DFT results

Task: estimate the DFT (PBEsol) result for the band of the rock of SiH2 bonded to two Si (the lower in wavenumber of 2 such; one mode per cell) at the reacting site before the step H* + H* → H2(g) (with both atoms from the first of two neighbouring top atoms that aren't dimerised (SiH-H and SiH-H); each site atom also has an outer H) on Si(001)-(2×1):H surface (2.4 nm² cell) (remark: not checked against measurements; less sure, as it couples to atoms that were held; rough, from few k-points).
Answer: infrared intensity (per cell, summed over both in-plane directions) 18 km/mol

Q: What does DFT (PBEsol) give for the band of the antisymmetric C-H stretch of CH3 bonded to N (the higher in wavenumber of 2 such; 4 modes per cell) at the reacting site before the step O-H* + O-Hf(C5H5)(NMe2)2* → (O)2Hf(C5H5)(NMe2)* + HNMe2 (earlier: HfCp(NMe2)3 binds at O-H and loses NMe2 as HNMe2) on OH-terminated amorphous SiO2 (4.1 OH nm⁻²) (1.5 nm² cell) (remark: not checked against measurements; one small patch, and a learned potential made the glass; rough, from few k-points)?
A: The infrared intensity (per cell, summed over both in-plane directions) is 40 km/mol.